Task: estimate the PBEsol result for PtCoFe (space group P6$_3$/mmc).
Answer: elastic constant C13 122.8 GPa, elastic constant C33 513.5 GPa, elastic constant C44 69.61 GPa, largest spin moment on one atom 2.778 μB, magnetocrystalline anisotropy (positive for an easy axis) -2.669 meV/atom and magnetocrystalline anisotropy per volume (positive for an easy axis) -34.35 MJ/m³

Q: What does vdW-DF-C09 give for BaLi2Ga (space group R-3m)?
A: The elastic constant C13 is 11.69 GPa, the elastic constant C33 is 30.28 GPa, the elastic constant C44 is 8.17 GPa, the Poisson's ratio (Hill average) is 0.305, the longitudinal speed of sound in a polycrystal is 3.182 km/s and the transverse speed of sound in a polycrystal is 1.684 km/s.